PbTi2O5 [Pmmn], at 300 K; DFT (r2SCAN); median speed (heat carriers along the best direction) 2.1 km/s; median lifetime (heat carriers along the best direction) 1.7 ps
Sc4Te5Se [C2/m], temp. 300 K; r2SCAN+rVV10; median speed (heat carriers along the worst direction) 1.2 km/s; median lifetime (heat carriers along the worst direction) 28 ps